At the RPA (VASP, k points: 16) level, oxygen on a monolayer of Ni on Ni on Cu(111) at +2% strain shows a O adsorption energy at 1/4 ML of -2.28 eV.

According to r²SCAN (VASP, relaxed, arrangements: 3), Si migration along the Si⁰-Si²⁺-O path at the Si(110)/SiO₂ interface (model H, entry 9, Si-Si bond length 2.36 Å, Si-O-Si bond angle 122°) has a formation energy relative to the atom in crystalline Si of 2.81 eV.

According to r²SCAN, Ga_Si at the a-Ti₀.₅₀Si₀.₅₀/Si contact (plane 3, site 1, 4 Si neighbours, sample 2) has a volume added by the dopant of -0.584 Å³, an energy left once the dopant is taken out of 0.00055 eV and a volume change left once the dopant is taken out, in size of 0.021 Å³.

According to HSE06 (CP2K, on relaxed structures), the bromine atom moving along Si(III)-Si(III)-O in SiO₂ glass with a single oxygen vacancy (entry no. 3, Si-Si bond length of 2.32 Å and Si-O-Si bond angle of 119 degrees) has a formation energy relative to the atom in crystalline Si of -2.11 eV.

According to r²SCAN (VASP, relaxed, arrangements: 3, test path: True), the Bi atom jumping along Si(0)–Si(III)–O in Si(001)/SiO₂ interface model A (entry 1, Si–Si = 2.39 Å, Si–O–Si = 118°) at strain ε = -0.5% has a migration barrier of 0.46 eV.

According to a tunnelling model on HSE06 + spin-orbit coupling, interstitial Al in the amorphous film of an a-Ti₀.₅₀Si₀.₅₀/Si contact (site 1, 2 Ti and 6 Si neighbors, wide sample 3) has a log10 of the contact resistivity in Ω cm² of -8.06.

According to r²SCAN, sample 3 of the a-Ti₀.₆₂(Si,Ge)0.38/Si₀.₅Ge₀.₅ contact stack with As-for-Si substitution at film site 1 (next to 4 Ti and 3 Ge) has a volume added by the dopant of 1.27 Å³, an energy left once the dopant is taken out of 6e-05 eV and a volume change left once the dopant is taken out, in size of 0.028 Å³.

At the HSE06 (VASP, on relaxed structures) level, oxygen diffusion along O–Si⁴⁺–O around site 12 in model A of the Si(001)/SiO₂ interface (Si–O–Si bond angles of 136° and 139°) shows an energy change in the hop of 0.640 eV.

According to r²SCAN (VASP, unrelaxed, k points: 2, spin orbit: False), Sn_Si at the a-Mo₀.₃₃Si₀.₆₇/Si contact (plane 2, site 1, 4 Si neighbours, sample 2) has a segregation energy from the bulk of -0.07 eV and a shift of the electron barrier of -0.022 eV.

According to BEEF-vdW (Quantum ESPRESSO), O adsorbed on monolayer Rh on Os(0001) under +1.6% strain has a O adsorption energy at 1/4 ML of -1.74 eV and a change in work function at 1/4 ML of 0.64 eV.

According to HSE06 (VASP, on relaxed structures, arrangements: 3), the O–Ge_Si–O hop of Al in a-SiO₂ (model A, +1 charge state, Ge at the Si⁴⁺ position, around 76, θ(Si–O–Si) = 137° and 158°) has a formation energy relative to the atom in crystalline Si and a host with the same charge of -4.23 eV.

According to r²SCAN (CP2K, on a learned potential's structure, mesh ang: 28, transmission mesh ang: 130), a Σ11(113) boundary in Cu with one C interstitial (site 1) per 2-fold supercell has a specific resistance of 0.533 fΩ m².

At the r²SCAN (our DFT code, on a learned potential's structure, mesh ang: 32) level, a (101̄1) grain boundary in Ru with a vacancy at the expanded site shows a segregation energy per defect of 0 eV.

According to r²SCAN (VASP, on a learned potential's structure, cutoff ev: 700), He hopping along Si⁰-Si¹⁺-O at a Si(110)/SiO2 interface, model B (entry 28: Si-Si 2.34 Å, Si-O-Si 133°) has a formation energy relative to the atom in crystalline Si of -1.18 eV.

According to r²SCAN (our DFT code, on a learned potential's structure, lead ang: 32, transmission mesh ang: 130), a Σ11(332) grain boundary in Mo with C in hole 3 and C for its roomy atom and O for its tight atom has a specific resistance of 1.656 fΩ m².

According to RPA (GPAW), O/Re(0001) at +9% strain has a O adsorption energy from 1/2 to 1 ML of -3.59 eV.

At the the mean of r²SCAN and BEEF-vdW level, O2 on Os(0001), with oxygen at 1/4 ML shows a O2 dissociation barrier of 0.00 eV and a O2 dissociative adsorption energy of -4.02 eV.

At the r²SCAN level, B for Si in plane 5 (site 3, with 4 Si as neighbours) at a contact of amorphous Ti0.50Si0.50 on Si, sample 6 shows a volume added by the dopant of -10.5 Å³, an energy left once the dopant is taken out of 0.00039 eV and a volume change left once the dopant is taken out, in size of 0.25 Å³.

At the PET-MAD (a learned potential, grain ang: 18, relaxed ang: 12) level, a Σ19(331) grain boundary in Rh, second form, with H in hole 2 and O for its tight atom, in a 3-fold cell shows a segregation energy per defect of -0.0400 eV, a boundary energy of 1.34 J/m² and an excess volume of 0.653 Å.

At the BEEF-vdW (VASP) level, O₂ on adsorbate-free V(110) shows a O2 dissociation barrier of 0.00 eV, a O2 dissociative adsorption energy of -9.97 eV and a work function before O2 arrives of 4.93 eV.

According to r²SCAN, a Σ9(221) grain boundary in Ir with Cl for its roomy atom and Cl for its tight atom has a segregation energy per defect of -3.13 eV and an excess volume of 2.11 Å.

At the r²SCAN (VASP, free layers: 2, k points: 12, layers: 7) level, atomic oxygen on the Pt–Pt–Pd(111) surface shows a O adsorption energy at 1/4 ML of -1.15 eV.

At the r²SCAN (VASP, relaxed, arrangements: 3) level, the C hop NH (O site) → Si⁴⁺ → O at SiO₂/Si(110) (model A, around site 17, Si-O-Si = 135° and 117°, ε = -3.5%) shows a formation energy relative to the atom in crystalline Si of 3.27 eV.

According to CCSD(T) at the basis limit, the insertion reaction CH(NH₂) + H₃Si–Cl → H₃Si–CH(NH₂)–Cl has an insertion barrier of -30.39 kJ/mol and a reaction energy of -116.98 kJ/mol.

At the a tunnelling model on HSE06 + spin-orbit coupling level, P for Si in the film (site 3, with 3 Y and 3 Si as neighbours) at a contact of amorphous Y0.33Si0.67 on Si, sample 4 shows a log10 of the contact resistivity in Ω cm² of -8.43.

According to the mean of r²SCAN and BEEF-vdW, oxygen adsorbed on a single atomic layer of palladium on gold (111) after a dose of 300 langmuir of O₂ at 600 kelvin has an adsorption energy of the last O atoms of -1.25 eV and a mean O adsorption energy of -1.28 eV.

According to r²SCAN (VASP, relaxed, k points: 3), S for Si in plane 1 (site 3, with 2 Ti, 2 Ge and 1 Si as neighbours) at a contact of amorphous Ti0.50(Si,Ge)0.50 on Si0.5Ge0.5, wide sample 3 has a segregation energy from the bulk of -2.82 eV, a shift of the electron barrier of 0.009 eV and a volume added by the dopant of 2.61 Å³.

At the LDA (CP2K, on a learned potential's structure, mesh ang: 28, transmission mesh ang: 130) level, a Cu Σ3(111) grain boundary with a vacancy at the loose site and substitutional S at the tight site (3-fold supercell) shows a specific resistance of 0.869 fΩ m².

At the HSE06 + spin-orbit coupling level, As for Si in plane 4 (site 1, with 4 Si as neighbours) at a contact of amorphous Co0.50Si0.50 on Si, sample 1 shows a segregation energy from the bulk of -0.84 eV and a shift of the electron barrier of -0.650 eV.

At the r²SCAN level, a Σ9(221) grain boundary in Rh, second form shows an excess volume of 0.359 Å and a specific resistance of 0.443 fΩ m².

According to r²SCAN, the Ru grain boundary on (314̄0) with interstitial hole 1 occupied by S has a segregation energy per defect of -2.56 eV and an excess volume of 0.537 Å.

According to r²SCAN (VASP, free layers: 2, k points: 12, layers: 4), O/Pd(111) at +3% strain has a O adsorption energy at 1/4 ML of -1.72 eV and a upright O vibration at 1/4 ML of 418 cm⁻¹.